gallium(III) nitride, complex formed by aluminum on the gallium site and the nitrogen self-interstitial (Al_{Ga}–N_{i}), charge -1, atom: Al with 5 N at 1.85 to 1.96 Å, part of the defect by PBEsol ΔSCF on r2SCAN geometries (remark: such values missed their lab check, which had only other elements) -> Al 2p XPS chemical shift vs. Al on the Ga site (q = 0) -0.71 eV
bixbyite indium sesquioxide, complex formed by aluminum on the indium site and nitrogen on the oxygen site (AlIn–NO), charge +1, on the In site with 6 O at 2.13 to 2.23 Å, atom: Al with 1 N at 1.93 Å and 5 O at 1.94 to 2.01 Å, part of the defect by r2SCAN ΔSCF (remark: such values missed their lab check, which had only other elements) -> Al 2p XPS chemical shift vs. Al on the In site (q = 0) 0.26 eV, initial-state component of the Al 2p XPS chemical shift, referenced to aluminum substituting for indium in the 0 charge state 0.29 eV, core-hole screening contribution to the Al 2p binding-energy shift with respect to substitutional Al_In with charge 0 -0.03 eV
alpha-aluminium oxide (R-3c, rhombohedral), gold on the aluminum site (AuAl), charge -2, atom: Al with 6 O at 1.87 to 1.96 Å, 3.2 Å from the defect by HSE06 ΔSCF on r2SCAN geometries (remark: such values missed their lab check, which had only other elements) -> Al 2p core-level binding energy shift from the defect-free crystal -1.23 eV
β-Ga2O3(-201) capped with amorphous Al2O3, Al atom (bonded to 5 O at 1.86 to 1.96 Å; 2.5 Å into the amorphous Al2O3 from the interface) in a stack by PBEsol ΔSCF on HSE06 geometries (remark: atoms' shifts narrowly missed their lab check; one small model of the interface; the glass has partly ordered; the frozen core made Al's shifts 12% off in test molecules) -> Al 2p core-level shift with respect to the mean binding energy in the a-Al2O3 interior 0.43 eV, initial-state Al 2p core-level shift with respect to the average line position inside the a-Al2O3 0.49 eV, final-state contribution to the Al 2p core-level shift relative to the mean line inside the amorphous Al2O3 -0.06 eV
ordered Hf0.5Zr0.5O2 (Pc, monoclinic), aluminum on the zirconium site (AlZr), polar orthorhombic phase, Hf and Zr in alternate (001) planes, charge -1, atom: Al with 6 O at 1.90 to 2.11 Å, part of the defect by HSE06 ΔSCF on r2SCAN geometries (remark: such values missed their lab check, which had only other elements) -> Al 2p XPS chemical shift vs. Al on the Hf site (q = -1) 0.01 eV
germanium, complex formed by substitutional aluminum and substitutional nitrogen (AlGe–NGe), at the measured lattice, charge 0, atom: Al with 1 N at 2.01 Å and 3 Ge at 2.51 to 2.52 Å, part of the defect by PBEsol ΔSCF on r2SCAN geometries (remark: such values missed their lab check, which had only other elements; one k-point can split like atoms by about 0.3 eV; less sure, as charge may have moved towards the hole) -> Al 2p XPS chemical shift vs. Al on the Ge site (q = -1) 1.08 eV
W(110)/a-Al2O3/W(110) MIM structure with 6.2 added oxygen atoms per nm², Al atom (bonded to 3 O at 1.79 to 1.93 Å and 2 W at 2.62 to 2.73 Å; 2.1 Å into the amorphous Al2O3 from the electrode's outer plane) in a stack by r2SCAN ΔSCF (remark: atoms' shifts narrowly missed their lab check; one small model of the interface; the stack has a lower, rebuilt form; the shift's zero is unsure by a few tenths of an eV; the frozen core made Al's shifts 12% off in test molecules) -> Al 2p XPS chemical shift referenced to the average binding energy of amorphous Al2O3 sites 3 to 5.5 Å from the metal -1.62 eV
a-Al2O3/a-SiO2 stack, Al atom (bonded to 1 H at 1.66 Å and 5 O at 1.84 to 2.23 Å; bonded to the added H; 2.0 Å into the amorphous Al2O3 from the interface) at interstitial H (charge -1; 1.5 Å into the amorphous Al2O3 from the interface) in a stack by HSE06 ΔSCF (remark: atoms' shifts narrowly missed their lab check; one small model of the interface; the frozen core made Al's shifts 12% off in test molecules) -> Al 2p core-level shift relative to the same atom in the defect-free structure -0.93 eV